Compound	System	Theory	Remark	Result
clean Rh(111)	Cl atom (bonded to In, and to Rh of the surface; one of 3 alike) of intact adsorbed InCl3, coverage 1.01 per nm²	r2SCAN ΔSCF on r2SCAN+rVV10 geometries	its lab check passed, but had no case like this; at best metastable, as a reacted form is lower	Cl 2p3/2 core-level binding energy (CLBE, Fermi-level reference, aligned to one measured peak) 197.68 eV
pristine α-Al$_{2}$O$_{3}$(0001)	Cl atom (bonded to Al of the surface; one of 2 alike) of reacted SiCl2 (split into Si (on O) and 2 × Cl (on Al)), coverage 0.73 per nm²	HSE06 ΔSCF on r2SCAN+rVV10 geometries	its lab check passed, but had no case like this; other products may be lower	Cl 2p3/2 BE (vs. E$_{vac}$ of the adsorbate-free surface, one-point calibration to experiment) 202.91 eV